crystal	space group	case	method	result	expt.
ordered Si₀.₅Ge₀.₅	Ama2	(100) surface, 9.8 Å film, hydrogen-capped	DFT (PBEsol)	electron affinity 3.57 eV	-
alpha-tin selenide	Pnma	2D slab, 3 layers	HSE06@PBE	theoretical smallest direct gap 1.403 eV	bulk SnSe (Pnma): smallest direct gap 1.3 eV (bulk)